Computed values

At the rev-vdW-DF2 level, a Zn_Sn center (6-fold site) in Sn3RuLa (space group No. 107) (1 in 15) shows a N(E) within ~0.4 eV of EF of 0.477 states/eV per atom.

At the SCAN+rVV10 level, A15 SnTa3 shows a N(E) within ~0.4 eV of EF of 0.946 states/eV per atom.

At the DFT (PBEsol) level, a Sn_Si center (site 3 of 3) in PtIr3Y2Si4 (space group No. 21) (1 in 12) shows a N(E) within ~0.4 eV of EF of 0.461 states/eV per atom.

At the DFT (PBEsol) level, a Pt_Cu center in ZnCuHf4 (space group No. 123) (1 in 4) shows a N(E) within ~0.4 eV of EF of 0.673 states/eV per atom.

According to DFT (PBEsol), a Cd_Cu center in CuCo2MnN (space group No. 10) (1 in 6) has a N(E) within ~0.4 eV of EF of 0.926 states/eV per atom, a spin polarization near EF of -22.81 %, a cell spin magnetic moment of 24.85 μ_B and a largest single-site spin moment (m_max) of 2.236 μ_B.

According to DFT (r2SCAN), Sb substituting for Ta in Ta4N5 (space group I4/m) (6.25% Sb) has a N(E) within ~0.4 eV of EF of 0.186 states/eV per atom.

At the DFT (r2SCAN) level, a Ti_Al center in B2 rhodium aluminide (1 in 16) shows a N(E) within ~0.4 eV of EF of 0.364 states/eV per atom.

According to DFT (PBEsol), a Li_Ga center in D019 GaFe3 (space group No. 194) (1 in 6) has a N(E) within ~0.4 eV of EF of 0.898 states/eV per atom, a spin polarization near EF of -1.32 %, a cell spin magnetic moment of 38.15 μ_B and a largest single-site spin moment (m_max) of 2.203 μ_B.

At the r²SCAN+D3(BJ)-ATM level, ordered Mo0.125W0.875N (space group No. 44) shows a N(E) within ~0.4 eV of EF of 0.315 states/eV per atom.

According to DFT (PBEsol), a V_Ag^{×} center in In3AgTi4 (space group No. 139) (32-atom cell) has a N(E) within ~0.4 eV of EF of 1.065 states/eV per atom.

At the DFT (r2SCAN) level, Li substituting for Mo (site 1 of 2) in δ-MoN (space group P63mc) (1 in 16) shows a N(E) within ~0.4 eV of EF of 0.398 states/eV per atom.

At the optB86b-vdW level, a Co_Cu center in Cu2Ti (space group No. 227) (1 in 16) (remark: doubtful) shows a N(E) within ~0.4 eV of EF of 1.106 states/eV per atom, a spin polarization near EF of 30.35 %, a cell spin magnetic moment of 12.13 μ_B and a largest single-site spin moment (m_max) of 1.043 μ_B.

At the hybrid DFT (HSE06) level, HfZrCS (space group R3m) shows a N(E) within ~0.4 eV of EF of 0.137 states/eV per atom.

At the DFT (r2SCAN) level, GaAlNAs (space group Pmn21) shows a N(E) within ~0.4 eV of EF of 0.038 states/eV per atom.

According to SCAN+rVV10, an O_N center (site 6 of 7) in VZrHf5N7 (space group No. 160) (14.3% O) (remark: not the ground state; doubtful) has a N(E) within ~0.4 eV of EF of 0.410 states/eV per atom.

According to DFT (PBEsol), a V_Ge^{×} center (6-fold site) in NbTiGe (space group No. 189) (27-atom cell) has a N(E) within ~0.4 eV of EF of 0.596 states/eV per atom.